* Ag2CuFr3P2 (space group C2/m): PET-MAD-S 1.6 (machine-learned potential) softest optical mode frequency at q = 0 (negative if unstable) 29.81 cm^-1
* Mg2HfZrN4 (space group P2/m): PBEsol softest optical mode frequency at q = 0 (negative if unstable) 109.0 cm^-1
* Pt3Co4Ge4 (space group P3m1): PET-OMat-S (machine-learned potential) softest optical mode frequency at q = 0 (negative if unstable) 40.80 cm^-1
* carbon dioxide (CO2) (space group R-3c), at 4 GPa: BLYP+D3 softest optical mode frequency at q = 0 (negative if unstable) 59.25 cm^-1
* Sn2RbCsO3 (space group R-3m): PBEsol softest optical mode frequency at q = 0 (negative if unstable) 49.65 cm^-1
* La2SiO2 (space group I4/mmm): HSE06 softest optical mode frequency at q = 0 (negative if unstable) 107.8 cm^-1
* SnMgTe2 (space group P4/nmm): SOGGA softest optical mode frequency at q = 0 (negative if unstable) 22.42 cm^-1, R(589 nm) 60.66 %, k at 589 nm 3.957, real part of the complex refractive index at 193 nm 1.111, k at 193 nm 2.403
* SnSi5Ge6 (space group C222): GFN1-xTB (tight binding) softest optical mode frequency at q = 0 (negative if unstable) 52.40 cm^-1
* Li4SrCS (space group P-6m2): MACE-MPA-0 (machine-learned potential) softest optical mode frequency at q = 0 (negative if unstable) -64.11 cm^-1
* AgScS2 (space group P3m1): PBEsol softest optical mode frequency at q = 0 (negative if unstable) 60.40 cm^-1, average high-frequency dielectric constant 8.920, long-wavelength refractive index n∞ averaged over polarisation directions 2.987
* V3GeSi5 (space group I4mm): SevenNet-l3i5 (machine-learned potential) softest optical mode frequency at q = 0 (negative if unstable) 105.9 cm^-1
* Mo2V3Zr2 (space group R-3m): MACE-MPA-0 (machine-learned potential) (remark: doubtful: it relaxed to a cell whose proportions differ from the given one's by over 8%) softest optical mode frequency at q = 0 (negative if unstable) 96.09 cm^-1